Q: What does r2SCAN+rVV10 give for the band of the symmetric Si-Cl stretch of Cl bonded to Si (mixed with the motion of the slab's own bonds; Ge-Si stretch of Si bonded to three Cl and Ge; the lower in wavenumber of 2 such; one mode per cell) at the reacting site after the step SiHCl3(g) → SiCl3* + H* (at the two atoms of one dimer (bare Si and bare Ge)) on clean Si(001)-2×1 (2.4 nm² cell) (remark: the product may have lower forms; less sure, as it couples to atoms that were held)?
A: The share of the named motion in the band is 23 %.

Task: estimate the HSE06 on r2SCAN geometries result for an O atom (bonded to 1 In and 2 Ga; 2.76 Å from the defect) at interstitial H (charge +1; as a hydroxyl; nearest metals Ga at 2.4 Å, Ga at 2.5 Å, Ga at 2.5 Å, Ga at 2.6 Å and In at 3.2 Å) in amorphous ternary oxide containing indium and gallium in a mole ratio of 1 to 1 (remark: such values missed their lab check; a learned potential made the glass; the sign means little, as η is near 1).
Answer: quadrupole coupling C_Q of ¹⁷O 4.74 MHz

Task: estimate the PBEsol on r2SCAN geometries result for Na diffusion via vacancies in cubic trinickel silicide (Ni3Si) (Pm-3m) (on the Ni sublattice, in a pair with one Ni vacancy) (remark: not checked against measurements).
Answer: solute-vacancy binding energy (positive if they attract) 0.52 eV

Q: What does ωB97X-D3(BJ) give for the product complex of the gas-phase protolysis Rh(EtCp)(chd) + HBr → Rh(chd)Br + EtCpH (singlet; EtCpH: 1-ethylcyclopentadiene, chd: 1,3-cyclohexadiene)?
A: The Rh-C distance (bond that the reaction breaks) is 2.14 Å, the Rh-C Mayer bond order (bond that the reaction breaks) is 1.99, the H-Br distance (bond that the reaction breaks) is 2.59 Å, the H-Br Mayer bond order (bond that the reaction breaks) is 0.00, the Rh-Br distance (bond that the reaction forms) is 2.53 Å and the Rh-Br Mayer bond order (bond that the reaction forms) is 0.71.